First-principles data

Calculations on Mg1 S3 Te1 Zn3 (P3m1) with PET-MAD-S 1.6 (machine-learned potential) yield a V/N of 23 Å³/atom.